When the (10-10) surface of PrAgPb (P63mc) (ending in AgPb over 2 Pr) is calculated with r²SCAN, the work function Φ is 4.27 eV.
We ran r2SCAN+rVV10 with HSE06 band edges on Na vacancy in NaPrTe2 (Fd-3m) (in the growth that favours it most) (remark: further charges may be stable) and found that its formation energy at the VBM for charge state +1 is 1.71 eV, its formation energy at the VBM for charge state 0 is 1.55 eV and its formation energy at the VBM for charge state -1 is 1.60 eV.
When Ni migration by the interstitial mechanism in La2O3 (P-3m1) (hexagonal, charge +2, unpaired electrons: 2) is calculated with r²SCAN (remark: The lowest form's or the saddle's largest moves, in the smaller cell and then in HSE06, add up to over 0.8 Å, so HSE06's value is less sure), the migration barrier in the (0 0 1) plane is 1.07 eV and the E$_{m}$ (3D, upper bound) is 2.01 eV.
When Ag2CdGeS4 (Pmn21) is calculated with r2SCAN with HSE06 band edges, the p-type doping limit above the VBM is 0.22 eV and the depth of the n-type pinning level below E$_{C}$ is 0.37 eV.